Relaxed structures from a DFT study of these cases:
- bulk polar (Pca21) ZrO2; stress-free
- bulk rock-salt TiN; stress-free
- a shorted capacitor of polar (Pca21) ZrO2 (001) between Ti-ended TiN(111) electrodes; 10 cation planes thick, rock-salt TiN strained to fit the film, abrupt single-domain model

They can include metastable forms, forms that only their symmetry keeps from distorting, and reference structures, such as a clean host or a free molecule. Many lattices were held, and may come from another functional. Learned potentials proposed many of the starting structures, and made any amorphous part.

A periodic stack of film and electrode (30 N, 120 O, 40 Ti and 60 Zr atoms), relaxed in r2SCAN+rVV10 with its third lattice vector free:
250
Lattice="5.2694 0 0 0 15.1772 0 -1.3719 -7.6049 35.1079" pbc="T T T"
Zr 5.251 5.019 0.017
O 0.901 1.518 0.725
O 3.525 5.964 0.73
O 3.538 11.035 0.754
O 0.92 11.563 0.834
O 3.519 0.894 0.911
O 0.887 6.589 0.876
O 4.159 3.529 1.061
O 1.52 3.951 1.072
O 4.084 8.58 1.073
O 4.075 13.64 1.09
O 1.409 14.087 1.102
O 1.48 8.98 1.183
Zr 0.172 2.51 2.441
Zr 2.804 4.977 2.445
Zr 2.807 10.024 2.449
Zr 2.798 -0.163 2.492
Zr 0.167 7.673 2.492
Zr 0.167 12.681 2.456
O 4.562 5.977 3.232
O 4.558 0.909 3.304
O 1.919 1.513 3.252
O 1.924 6.592 3.293
O 4.575 11.027 3.259
O 1.938 11.665 3.273
O 3.829 3.59 3.672
O 1.193 3.904 3.676
O 3.839 8.654 3.708
O 1.216 8.997 3.749
O 3.856 13.682 3.725
O 1.203 14.029 3.726
Zr -0.132 -0.118 5.035
Zr 2.507 2.567 4.989
Zr -0.126 4.948 4.983
Zr 2.498 7.638 5.028
Zr -0.138 10.013 5.026
Zr 2.495 12.683 5.031
O 3.378 0.898 5.782
O 0.755 1.556 5.779
O 3.389 5.958 5.764
O 0.743 6.617 5.779
O 3.373 11.012 5.785
O 0.739 11.68 5.79
O 1.454 -1.117 6.29
O 4.102 3.577 6.251
O 1.467 3.941 6.253
O 4.088 8.634 6.281
O 1.451 9.003 6.296
O 4.086 13.691 6.29
Zr 0.192 2.583 7.546
Zr 2.827 4.947 7.54
Zr 2.823 -0.111 7.566
Zr 0.189 7.639 7.563
Zr 2.821 10.003 7.571
Zr 0.187 12.7 7.573
O 4.59 0.898 8.305
O 1.951 1.573 8.311
O 4.586 5.954 8.304
O 1.956 6.63 8.303
O 4.587 11.011 8.313
O 1.953 11.691 8.315
O 3.877 -1.477 8.838
O 1.242 -1.11 8.839
O 3.876 3.581 8.816
O 1.242 3.95 8.818
O 3.878 8.637 8.835
O 1.242 9.005 8.84
Zr -0.128 -0.107 10.105
Zr 2.508 2.588 10.096
Zr -0.127 4.947 10.094
Zr 2.506 7.641 10.105
Zr -0.129 10.006 10.11
Zr 2.506 12.704 10.11
O 3.377 0.899 10.845
O 0.746 1.579 10.849
O 3.38 5.955 10.846
O 0.742 6.635 10.844
O 3.374 11.012 10.848
O 0.739 11.697 10.849
O 4.09 -1.475 11.379
O 1.455 -1.106 11.383
O 4.094 3.581 11.372
O 1.459 3.953 11.373
O 4.089 8.639 11.382
O 1.455 9.008 11.38
Zr 2.83 -0.107 12.647
Zr 0.201 2.589 12.645
Zr 2.836 4.948 12.644
Zr 0.195 7.644 12.647
Zr 2.827 10.007 12.65
Zr 0.192 -2.471 12.65
O 4.598 0.9 13.39
O 1.963 1.581 13.392
O 4.598 5.954 13.392
O 1.963 6.635 13.389
O 4.593 11.013 13.388
O 1.959 11.698 13.388
O 3.881 -1.474 13.919
O 1.248 -1.106 13.926
O 3.891 3.582 13.922
O 1.257 3.953 13.923
O 3.882 8.64 13.926
O 1.247 9.009 13.92
Zr 2.506 -2.47 15.19
Zr -0.124 -0.107 15.19
Zr 2.52 2.592 15.192
Zr -0.116 4.943 15.192
Zr 2.511 7.641 15.191
Zr -0.13 10.003 15.19
O 3.383 0.904 15.939
O 0.757 1.575 15.941
O 3.391 5.958 15.942
O 0.749 6.628 15.94
O 3.372 11.016 15.934
O 0.738 11.693 15.933
O 4.084 -1.474 16.451
O 1.452 -1.109 16.473
O 4.105 3.586 16.475
O 1.47 3.947 16.475
O 4.087 8.641 16.474
O 1.448 9.006 16.454
Zr 0.183 -2.462 17.722
Zr 2.841 -0.105 17.741
Zr 0.22 2.576 17.74
Zr 2.854 4.954 17.741
Zr 0.205 7.635 17.743
Zr 2.818 9.991 17.723
O 1.912 -3.506 18.502
O -0.659 0.874 18.471
O 1.953 1.564 18.54
O -0.682 5.964 18.541
O 1.974 6.653 18.474
O -0.723 11.034 18.504
O 3.909 -1.513 18.997
O 1.28 -1.092 19.023
O 3.93 3.54 19.027
O 1.296 3.986 19.028
O 3.913 8.621 19.025
O 1.273 9.039 19.001
Zr 2.397 -2.483 20.286
Zr -0.177 -0.167 20.292
Zr 2.442 2.669 20.328
Zr -0.194 4.855 20.328
Zr 2.457 7.692 20.296
Zr -0.239 10.01 20.288
O 3.778 1.247 21.107
O 1.144 6.275 21.108
O 1.073 -3.857 21.253
O 3.705 -3.796 21.257
O 1.183 1.213 21.265
O 3.818 6.311 21.267
O 3.709 -1.283 21.442
O 1.071 8.806 21.446
O 1.149 -1.345 21.579
O 1.125 3.745 21.592
O 3.76 3.779 21.591
O 3.782 8.872 21.581
Zr -0.3 -2.555 22.636
Zr 2.543 0.048 22.619
Zr -0.132 2.212 22.618
Zr 2.5 5.311 22.619
Zr -0.092 7.47 22.622
Zr 2.33 10.077 22.638
O 3.827 -4.423 23.948
O 1.19 -3.266 23.943
O 3.517 1.621 23.906
O 0.882 5.896 23.911
O 0.932 3.095 24.147
O 3.568 4.425 24.146
Ti -0.746 -0.052 25.054
Ti 1.888 7.564 25.057
Ti 1.938 -1.596 25.206
Ti 1.874 1.494 25.202
Ti -0.763 6.019 25.214
Ti -0.698 9.099 25.21
Ti 2.008 -4.558 25.307
Ti -0.624 -3.12 25.304
Ti -0.838 3.05 25.326
Ti 1.799 4.471 25.329
N 0.186 -1.542 26.307
N 2.8 -0.04 26.31
N 0.113 1.47 26.319
N 2.754 6.046 26.334
N 0.169 7.549 26.322
N 2.826 9.043 26.317
N 0.221 -4.636 26.36
N 2.856 -3.045 26.355
N 2.718 2.992 26.43
N 0.085 4.531 26.434
Ti 3.705 -1.532 27.479
Ti 1.016 -0.044 27.492
Ti 3.63 1.452 27.542
Ti 3.662 7.553 27.512
Ti 1.073 9.032 27.497
Ti 3.724 -4.597 27.557
Ti 1.091 -3.076 27.555
Ti 1.016 2.998 27.59
Ti 3.656 4.526 27.598
Ti 1.012 6.063 27.553
N -0.701 -3.069 28.743
N 1.926 -1.542 28.738
N -0.732 -0.028 28.743
N -0.7 -6.134 28.755
N 1.937 -4.616 28.752
N 1.885 1.479 28.772
N -0.752 2.993 28.795
N 1.892 4.529 28.798
N -0.731 6.044 28.792
N 1.912 7.541 28.77
Ti 2.802 -6.12 29.976
Ti 0.166 -4.606 29.98
Ti 2.799 -3.072 29.977
Ti 0.146 -1.539 29.959
Ti 2.768 -0.042 29.979
Ti 0.151 1.478 29.997
Ti 2.769 2.997 30.042
Ti 2.793 6.049 30.036
Ti 0.162 7.551 30.035
Ti 0.137 4.524 30.052
N 3.696 -4.598 31.129
N 1.057 -3.076 31.114
N 1.036 -6.108 31.209
N 3.645 -1.559 31.153
N 0.998 -0.037 31.18
N 3.63 1.471 31.207
N 1.049 3.015 31.23
N 1.029 6.051 31.246
N 3.668 7.56 31.214
N 3.691 4.497 31.276
Ti 1.967 -4.582 32.231
Ti -0.675 -3.082 32.203
Ti -0.79 -6.07 32.318
Ti 1.863 -1.556 32.259
Ti -0.793 -0.065 32.302
Ti 1.832 1.465 32.327
Ti -0.676 2.923 32.3
Ti 1.94 4.559 32.287
Ti -0.711 6.043 32.36
Ti 1.945 7.579 32.367
O 0.165 -4.513 33.45
O 2.832 -3.072 33.428
O 2.654 -0.086 33.535
O 2.746 -6.006 33.6
O 0.1 -1.575 33.552
O 0.047 1.339 33.63
Zr 1.121 -0.03 35.033
Zr 3.775 7.49 35.04
Zr 1.235 -5.18 35.089
Zr 3.817 2.467 35.073
Zr 1.137 5.027 35.088
